{"compound": "Sr2YMn2GaO7", "space_group": "Ima2", "method": "r2SCAN+U", "shortest Ga–O bond length [Å]": 1.82, "shortest Mn–O bond length [Å]": 2.06, "shortest Y–O bond length [Å]": 2.24, "shortest Sr–O bond length [Å]": 2.48}
{"compound": "Zn2NI", "space_group": "Pnma", "method": "GW (G0W0 from r2SCAN)", "theoretical band gap E_g [eV]": 3.32}
{"compound": "Yb3TlN", "space_group": "Pm-3m", "method": "r2SCAN meta-GGA", "average volume of ytterbium atoms by Bader partitioning [Å^3]": 17.2, "average volume of thallium atoms by Bader partitioning [Å^3]": 43.0, "average volume of nitrogen atoms by Bader partitioning [Å^3]": 15.6}
{"compound": "Ba3Rh2Bi4", "space_group": "C2/m", "method": "r2SCAN+rVV10", "reflectivity at 450 nm [%]": 43, "reflectivity at 550 nm [%]": 46, "reflectivity at 633 nm [%]": 48, "reflectivity at 650 nm [%]": 48}